an YZr2N3(110) slab [I4/mmm] was studied in r2SCAN+rVV10, where its work function equals 1.88 eV.
Within r2SCAN, an AcTiGe3(10-10) slab [P63/mmc] is found to have a work function of 3.78 eV.